Computed values

NaMn3Cl8 in C2/m, #12 was studied in r2SCAN+rVV10 (remark: the magnetic order is undecided), where its maximum local magnetic moment equals 4.38 μB, its μ_0M equals 0.25 T and its energy gain of the FM state over the most stable alternative spin configuration equals -3 meV per magnetic atom.
Y3Cu2 in P4/mbm, #127 was studied in r2SCAN+rVV10, where its B_0 equals 65 GPa.
ZnAl4 in R-3m, #166 was studied in r2SCAN, where its r2SCAN resistivity of a square wire of width 8 nm at 300 K equals 9.5 μΩ-cm.
Within DD-RSH-CAM with spin-orbit coupling, Ag2CdSiTe3Se in Cm, #8 is found to have a calculated energy band gap of 1.2 eV.
Within optB86b-vdW, Ta5B12 in R-3m (no spin) is found to have a ΔH_f of -0.7 eV/atom.
Sr3ZnON2 in P4/mmm, #123 was studied in DD-r2SCANH with spin-orbit coupling, where its calculated energy band gap equals 2.4 eV.
A (102) slab of Ta4NiAl in P4/mcc, #124 (nonmagnetic calculation) was studied in r2SCAN, where its surface energy equals 2.9 J m-2.
Zr3GaN in Cmcm was studied in anisotropic Eliashberg theory in r2SCAN, where its anisotropic Migdal–Eliashberg critical temperature T_c (r²SCAN, SOC-corrected where applicable) equals 0.4 K.
Within r2SCAN+rVV10, CdIn2GeAs4 in I-42m, #121 is found to have a κ_L along a at 300 K (BTE, r2SCAN) of 10.02 W/m-K, a κ_ph(300 K) parallel to b from the Peierls–Boltzmann equation at the r²SCAN level of 10.02 W/m-K, a c-axis κ_lat at 300 K from first-principles Boltzmann transport (r²SCAN) of 9.30 W/m-K, a MFP below which phonons contribute 50% of κ_lat at 300 K (r²SCAN, BTE) of 264.5 nm, an isotopically pure average lattice thermal conductivity at 300 K (r2SCAN, BTE) of 9.86 W/m-K and a four-phonon contribution to the total scattering rate of heat-carrying phonons at 300 K (BTE, r2SCAN) of 15.4 %.
Aurivillius-phase SBT in Cmc21, #36 was studied in Boltzmann equation in r2SCAN, where its relative coherence contribution to the lattice thermal conductivity at 300 K (BTE, r2SCAN) equals 44.00 %, its anisotropy factor κ_lat(max)/κ_lat(min) at T = 300 K from the BTE with the r2SCAN meta-GGA equals 2.42, its minimum over directions of the lattice thermal conductivity κ_l at 300 K from r2SCAN Boltzmann transport equals 0.86 W/m-K, its r2SCAN Boltzmann-equation mean phonon linewidth relative to frequency at 300 K equals 5.30 % and its r²SCAN-calculated mean κ_ph at 300 K equals 1.67 W/m-K.
Bi3O3S in R-3, #148 was studied in r2SCAN, where its magnetization M equals 0.0 μ_B/atom.
La2Co2Ge2N in C2/m, #12 was studied in r2SCAN, where its B_0 equals 94 GPa.